Computed values

According to HSEsol, K40Cu8PtO16Se7 (I4/mmm) has a cell volume per atom of 26 Å³/atom.
At the DFT-r2SCAN level, NiZn6Al6Ge4P12 (I-43m) shows a cell volume per atom of 20 Å³/atom.
At the DFT-r2SCAN level, the (10-10) surface plane of Ta2O5 (tantalum pentoxide) (P6_3/mmc) shows a valence band maximum below the vacuum level of 7.5 eV.
According to DFT-HSE06, NaBe2AlO4 (R-3m) has a theoretical minimum direct band gap of 7.52 eV.
According to r²SCAN+rVV10, NaZnSbSe4 (I-4) has a magnetic moment per atom of 0.0 μB per atom.
According to DFT-r2SCAN, the (211) surface plane of Mo2OsAs7 (molybdenum osmium arsenide) (I4/mmm) has a r2SCAN energy change on adsorption of H2 without dissociation of -0.48 eV.
At the r²SCAN+rVV10 level, the (010) surface of GaAl2N3 (Cmc21) shows a surface formation energy of 2.4 J/m^2.
According to DFT-r2SCAN, interstitial H in half-Heusler TiPtGe (F-43m) has a change in total cell magnetisation on addition of one hydrogen atom of 0.00 μ_B.